When the vacancy–Nb complex (V_O–Nb_Ti) in anatase TiO2 is calculated with HSE06 hybrid DFT (remark: shallow levels aren't counted), the only stable charge is 3 e. We ran r2SCAN with HSE06 band edges on Y on Sr's site in Ruddlesden-Popper SrLa2Al2O7 [I4/mmm] (remark: further charges may be stable) and found that its transition level above valence band (+1/0) is 4.35 eV and its transition level below conduction band (+1/0) is 0.02 eV.